DFT results

When a W-on-Pt substitution in L12 Fe₃Pt (site fraction 1/8) is calculated with hybrid DFT (HSE06), the density of states within about 0.4 eV of the Fermi level is 0.401 states/eV per atom, the spin polarisation near the Fermi level is -43.59 %, the net spin moment of the cell is 74.34 μB and the largest spin moment on one atom is 3.220 μB.